| Formula | Symmetry | System | Functional | Remark | Result |
|---|---|---|---|---|---|
| baddeleyite-type hafnium oxide | - | La_Hf–Nb_Hf | r²SCAN | - | complex binding energy for La_Hf× + Nb_Hf• → (La_Hf–Nb_Hf)• (energy cost of separating the pair) 0.22 eV; complex binding energy for La_Hf′ + Nb_Hf• → (La_Hf–Nb_Hf)× (energy cost of separating the pair) 0.36 eV; complex binding energy for La_Hf′ + Nb_Hf× → (La_Hf–Nb_Hf)′ (energy cost of separating the pair) 0.15 eV; complex binding energy for La_Hf′ + Nb_Hf′ → (La_Hf–Nb_Hf)′′ (energy cost of separating the pair) -0.09 eV |
| HfZrO4 | Pc | Sr on Hf's site next to a vacancy of O, an ordered alloy | PBE0 | the host may rearrange around Sr_Hf–v_O(+2) | complex binding energy for Sr_Hf× + v_O•• → (Sr_Hf–v_O)•• (energy cost of separating the pair) 1.09 eV |
| monoclinic zirconia | - | N_O–v_O | HSE | the host may rearrange around N_O–v_O(+7); N_O–v_O(+7) may not be converged | complex binding energy for N_O••••• + v_O•• → (N_O–v_O)••••••• (energy cost of separating the pair) -0.90 eV |
| 4H-silicon carbide | - | N_C–O_C | HSE | - | complex binding energy for p-type limit, E_F = E_v (energy cost of separating the pair) -0.87 eV; complex binding energy for E_F = E_v + E_g/2 (energy cost of separating the pair) -0.87 eV; complex binding energy for n-type limit, E_F = E_c (energy cost of separating the pair) 0.74 eV; complex binding energy for neutral defects (energy cost of separating the pair) 0.41 eV |
| quartz (silica) | P3₂21 | N_O–Hᵢ | PBE0 | - | complex binding energy for N_O× + Hᵢ• → (N_O–Hᵢ)• (energy cost of separating the pair) 1.15 eV; complex binding energy for N_O′ + Hᵢ• → (N_O–Hᵢ)× (energy cost of separating the pair) 3.70 eV |
| alpha-Al2O3 | R-3c | La on Al's site next to Mg on Al's site | r²SCAN | the host may rearrange around La_Al–Mg_Al(+1) | complex binding energy for La_Al• + Mg_Al× → (La_Al–Mg_Al)• (energy cost of separating the pair) 0.63 eV |
| aluminum nitride (AlN) | - | Ge_Al–Zn_Al | HSE | - | complex binding energy for Ge_Al• + Zn_Al× → (Ge_Al–Zn_Al)• (energy cost of separating the pair) 0.11 eV; complex binding energy for Ge_Al• + Zn_Al′ → (Ge_Al–Zn_Al)× (energy cost of separating the pair) 0.60 eV; complex binding energy for Ge_Al′ + Zn_Al′ → (Ge_Al–Zn_Al)′′ (energy cost of separating the pair) -0.23 eV |
| gallium nitride (GaN) | - | B_Ga–Be_Ga | HSE | - | complex binding energy for p-type limit, E_F = E_v (energy cost of separating the pair) 0.42 eV; complex binding energy for E_F = E_v + E_g/2 (energy cost of separating the pair) -0.06 eV; complex binding energy for n-type limit, E_F = E_c (energy cost of separating the pair) -0.06 eV; complex binding energy for neutral defects (energy cost of separating the pair) 0.47 eV |